Simulation summary

With r2SCAN+D3(BJ), we obtain for CH3GeNO in Pnma (at 6 GPa) an electron band mass of 0.65 m0.